First-principles data

At the r2SCAN meta-GGA level, the random-alloy phase of Fe0.5Pb0.5Pt3 (Pm-3m) shows a mixing enthalpy ΔH_mix of 20.4 meV atom⁻¹, a mixing enthalpy interaction parameter of 0.327 eV per shared site, a total spin moment per atom of 0.00 μB/atom, a D_calc of 18.64 g/cm^3 and a (V − V_Vegard)/V_Vegard of 0.6 %.

At the r2SCAN meta-GGA level, a neutral missing Mn atom in Ge1 Mn1 Ta1 (P-62m) (Mn-rich limit) shows a defect formation enthalpy ΔH_f of 1.22 eV.

At the r2SCAN meta-GGA level, the (100) Co1 Ni2 Sc8 surface (C2/m) (terminated by Sc over Sc and Co) shows a work function φ of 2.65 eV.

According to r2SCAN meta-GGA, the (10-10) B1 Co6 Si2 surface (P-62m) (terminated by Co over Si) has a work function φ of 4.78 eV.

According to r2SCAN meta-GGA, the interchange of one Ca atom and one Nb atom in Ca1 Nb2 O6 (Pbcn) (charge: 0) has an E_f (close antisite pair) of 2.40 eV.

At the r2SCAN meta-GGA level, the (101) zircon-type ThGeO4 surface (terminated by Th over 2 O, from the bulk band edges) shows an EA of 0.63 eV.

According to r2SCAN with HSE06 band edges, a missing Y atom in Al2 O9 Y4 (P21/c) (at (0.34, 0.13, 0.94), Wyckoff 4e, for the growth condition that minimizes the defect's E_f) (remark: further charges may be stable) has a formation energy ΔE_f with the Fermi level at the center of the bandgap of 2.11 eV.

At the r2SCAN with HSE06 band edges level, La on Ca's site in antiperovskite Ca3BiN (Pm-3m) (in the growth that favours it most) shows a formation energy at the VBM for charge state +1 of -0.90 eV and a formation energy at the VBM for charge state 0 of 0.15 eV.

At the HSE06 hybrid DFT level, N substituting for S in Pt1 S1 (P42/mmc) shows an acceptor ionization energy (0/-) of 0.41 eV and an E_CBM - E(0/-) of 1.25 eV.

At the r2SCAN with HSE06 band edges level, a missing Ba atom in double perovskite Ba2CaTeO6 (remark: further charges may be stable) shows an unpaired-spin count for q = -1 of 1 and an unpaired-spin count for q = -2 of 0.00.

According to r2SCAN with HSE06 band edges, a Cu antisite on the Y site in Cu1 S1 Te1 Y1 (P21/c) (under the most favorable growth conditions for the defect) (remark: further charges may be stable) has a formation energy at the VBM for charge state -1 of 2.35 eV and a formation energy at the VBM for charge state -2 of 2.47 eV.

According to r2SCAN meta-GGA, the (110) As1 Bi1 Ca2 O6 surface (Cmc21) (terminated by O over CaO) has a shift of the outer O atoms toward the vacuum, relative to the slab midplane of -0.15 angstrom.

According to HSE06 hybrid DFT, Cl migration by the interstitial mechanism in In2O3 (Ia-3) (bixbyite, charge +1) has an energy barrier for three-dimensional migration of 1.53 eV.

At the r2SCAN+rVV10 with HSE06 band edges level, a missing Hg atom in Be1 Hg1 Te2 (I-42d) (under the most favorable growth conditions for the defect) shows a formation energy ΔE_f with the Fermi level at the center of the bandgap of 0.20 eV.

According to r2SCAN with HSE06 band edges, Sn substituting for As in As4 Ca3 Ge2 (P21/c) (Wyckoff 4e, x = 0.49, y = 0.2, z = 0.77) has a zero-phonon transition energy for electron capture by the q = 0 defect of 0.73 eV, a relaxation energy for electron capture in charge state 0 of 0.19 eV, a mean phonon energy ħω for electron capture at q = 0 of 24 meV, a lower limit on the Huang–Rhys factor for electron capture by a center of charge 0 of 8.1, a classical barrier for nonradiative electron capture in the 0 charge state of 0.37 eV and a luminescence peak if a centre of charge 0 captures an electron radiatively of 0.54 eV.

According to r2SCAN with HSE06 band edges, S substituting for F in matlockite-type SrClF (P4/nmm) (under the most favorable growth conditions for the defect) has a formation energy ΔE_f with the Fermi level at the center of the bandgap of 2.58 eV.

According to r2SCAN with HSE06 band edges, Dy substituting for Mg in rock-salt MgS (Fm-3m) (remark: further charges may be stable; 4f levels left out) has an E(+/0) - E_VBM of 3.58 eV and a donor ionization energy (+/0) of 0.22 eV.

At the r2SCAN meta-GGA level, the (10-11) Al1 C1 V2 surface (R3m) (terminated by V over C) shows a work function φ of 3.32 eV.

At the r2SCAN meta-GGA level, the interchange of one C atom and one Si atom in 4H-SiC (P63mc) (charge: 0) shows an E_f (close antisite pair) of 5.93 eV.

According to r2SCAN meta-GGA, the (001) surface of LiSr2NH2 (Pnma) (ending in H (out of LiH) over Li (out of LiH) and Sr) has an occupied surface-state energy relative to the VBM of 0.15 eV and a mean in-plane tensile surface stress of -0.3 N/m.

At the r2SCAN meta-GGA level, a neutral missing Ni atom in C1 Ni1 Pt1 Sc2 (P4/mmm) (Ni-rich limit) shows a defect formation enthalpy ΔH_f of 1.93 eV.

According to r2SCAN meta-GGA, the (11-21) Mn1 Ni1 P1 surface (P-62m) (terminated by 2 P over 2 Mn) has a work function φ of 4.51 eV.

At the r2SCAN+rVV10 level, the (010) In3 Se2 surface (Fdd2) (terminated by In over Se) shows a work function φ of 4.71 eV.

At the HSE06 hybrid DFT level, the (111) Cl4 Cs2 Pt1 surface (P4/mmm) (terminated by Cl over Cs2PtCl2, from the bulk band edges) shows an ionization energy of 6.59 eV.